DFT results

NbCuCs2Se4 (space group Fddd), structure relaxed with r2SCAN+rVV10 / G₀W₀@PBE / calculated smallest direct gap: 3.16 eV